DFT results

Task: estimate the ωB97M-V//ωB97X-D3(BJ) result for gaseous BaO (name: barium monoxide).
Answer: Ba 6s character of the added electron's orbital in the geometry-optimised anion 58 %, fraction of the relaxed anion's excess-electron orbital outside the occupied free-atom shells 41 % and root-mean-square (RMS) radius of the orbital occupied by the extra electron in the geometry-optimized anion 4.3 Å